{"formula": "CdMgAl3GaO8", "sg": "R3m", "xc": "PBEsol", "ΔEf [eV atom⁻¹]": -2.6}
{"formula": "alpha-cesium tin iodide", "xc": "PET-OMat-S (machine-learned potential)", "ΔEf [eV atom⁻¹]": -1.1}
{"formula": "Zn5S4Se", "sg": "R3m", "xc": "optB88-vdW", "remark": "doubtful: it includes the strain energy of another functional's geometry", "ΔEf [eV atom⁻¹]": -0.9}
{"formula": "HfZr4O10", "sg": "I4/m", "xc": "MACE-MPA-0 (machine-learned potential)", "ΔEf [eV atom⁻¹]": -3.5}
{"formula": "NaLiNb2O6", "sg": "R3", "xc": "MACE-MPA-0 (machine-learned potential)", "ΔEf [eV atom⁻¹]": -2.6}
{"formula": "SnSi5", "sg": "Imm2", "xc": "r2SCAN", "ΔEf [eV atom⁻¹]": 0.1}
{"formula": "Sn2PtS4Se2", "sg": "C2/m", "xc": "SevenNet-l3i5+D3(BJ) (machine-learned potential)", "ΔEf [eV atom⁻¹]": -0.5}
{"formula": "Pt2SiGe", "sg": "Pmc21", "xc": "PET-OMat-S (machine-learned potential)", "ΔEf [eV atom⁻¹]": -0.5}
{"formula": "In2Ga2PSbAs2", "sg": "C2", "xc": "r2SCAN", "remark": "doubtful: it includes the strain energy of another functional's geometry", "ΔEf [eV atom⁻¹]": -0.3}
{"formula": "GeSnSTe", "sg": "R3m", "xc": "PET-MAD-S 1.6 (machine-learned potential)", "ΔEf [eV atom⁻¹]": -0.2}
{"formula": "VMnB2", "sg": "Amm2", "xc": "LDA", "remark": "doubtful: it includes the strain energy of another functional's geometry", "ΔEf [eV atom⁻¹]": -0.7}
{"formula": "InBPAs", "sg": "P3m1", "xc": "PET-OMat-S (machine-learned potential)", "ΔEf [eV atom⁻¹]": 0.1}